Simulation summary

- Mo(EtCp) adsorbed on Mo(110): rev-vdW-DF2 net charge of the adsorbed species by Bader analysis -1.10 e, adsorbate-induced work function change, one adsorbate per 1.12 nm² -1.10 eV, highest adsorbate normal-mode frequency (harmonic approximation) 3091 1/cm